DFT results

bare (100) surface of MgO, ordered monolayer of the thiol C10H5F17S (R-SH → RS* + H*, R = 1H,1H,2H,2H-perfluorodecyl, H* on a surface anion), 3.25 molecules per nm², 2 per cell | BEEF-vdW on rev-vdW-DF2 geometries (remark: not checked against measurements; protons moved, so the layer isn't quite the equation's product) | average reaction energy per adsorbate (uncoated surface and gas as reference, negative = favourable) -1.16 eV